Task: estimate the r2SCAN+rVV10 result for KI(110) (Fm3̄m)/RhF₃(101̄4) (R3̄c).
Answer: work of separation 1.56 J/m², closest atomic contact across the interface 2.43 angstrom and interfacial dipole shift -2.83 eV

Q: What does r2SCAN+rVV10 give for NdOCl(001) (P4/nmm)/BaHfN₂(001) (P4/nmm)?
A: The work of separation is 0.461 J/m², the closest atomic contact across the interface is 3.20 angstrom and the interfacial dipole shift is 0.721 eV.

Task: estimate the r2SCAN+rVV10 result for LiI(100) (Fm3̄m)/PbS(100) (Fm3̄m), fit 2.
Answer: work of separation 0.294 J/m², closest atomic contact across the interface 2.52 angstrom and interfacial dipole shift 0.138 eV

Task: estimate the r2SCAN+rVV10 result for Mo(110) on MoC(10−10) (tungsten carbide structure).
Answer: work of separation 5.96 J/m², work of adhesion (lesser of the work of separation and twice the metal surface energy) 5.96 J/m², contact angle 39.8 ° and equilibrium interface separation deq 1.56 angstrom

Q: What does r2SCAN+rVV10 give for KCl(100) (Fm3̄m)/PbSe(100) (Fm3̄m), fit 2?
A: The work of separation is 0.255 J/m², the closest atomic contact across the interface is 3.21 angstrom and the interfacial dipole shift is -0.321 eV.

Q: What does r2SCAN+rVV10 give for AgCl(100) (Fm3̄m)/BeTe(110) (F4̄3m)?
A: The work of separation is 0.752 J/m², the closest atomic contact across the interface is 2.04 angstrom and the interfacial dipole shift is -1.25 eV.

Q: What does r2SCAN+rVV10 give for Pd(111) (Fm3̄m)/MnPt(101) (P4/mmm)?
A: The work of separation is 4.18 J/m², the closest atomic contact across the interface is 2.68 angstrom and the ΔΦ (Pd relative to MnPt) is 0.330 eV.

Task: estimate the r2SCAN+rVV10 result for Fm-3m KCl(100) on Fm-3m SrSe(100).
Answer: work of separation 0.629 J/m², closest atomic contact across the interface 3.09 angstrom and interfacial dipole shift -1.04 eV

Q: What does r2SCAN+rVV10 give for KMgF₃(100) (Pm3̄m)/Ba₃Nb₂O₈(011̄2) (R3̄m)?
A: The work of separation is 0.803 J/m², the closest atomic contact across the interface is 1.98 angstrom and the interfacial dipole shift is 0.324 eV.

Task: estimate the r2SCAN+rVV10 result for SnO₂(110) (P4₂/mnm)/Ga₂AsP(100) (P4̄m2) [zincblende (110)].
Answer: work of separation 1.47 J/m², closest atomic contact across the interface 1.67 angstrom and interfacial dipole shift 0.959 eV

Q: What does r2SCAN+rVV10 give for Fm-3m Ir(111) on C2/m HgCdO2(100) (remark: this method failed a lab check: work of separation)?
A: The work of separation is 1.65 J/m².

Task: estimate the r2SCAN+rVV10 result for TiAl₃(101) (I4/mmm)/TiSi₂(010) (Cmcm).
Answer: work of separation 3.32 J/m², closest atomic contact across the interface 2.41 angstrom and ΔΦ (TiAl₃ relative to TiSi₂) 0.547 eV

Q: What does r2SCAN+rVV10 give for GaSe(0001) (P6̄m2)/HfSe₂(0001) (P3̄m1)?
A: The work of separation is 0.291 J/m², the closest atomic contact across the interface is 3.81 angstrom and the interfacial dipole shift is -0.0313 eV.

Q: What does r2SCAN+rVV10 give for Li₃P(0001) (P6₃/mmc)/Y₃TaO₇(110) (C222₁)?
A: The work of separation is 1.05 J/m², the closest atomic contact across the interface is 1.81 angstrom and the interfacial dipole shift is -0.769 eV.

Task: estimate the r2SCAN+rVV10 result for SiS₂(010) (Ibam)/NdOBr(001) (P4/nmm).
Answer: work of separation 0.285 J/m², closest atomic contact across the interface 3.60 angstrom and interfacial dipole shift -0.357 eV

Q: What does r2SCAN+rVV10 give for AgBr(100) (Fm3̄m)/BaTe₃(001) (P4̄2₁m)?
A: The work of separation is 0.333 J/m², the closest atomic contact across the interface is 2.91 angstrom and the interfacial dipole shift is 0.213 eV.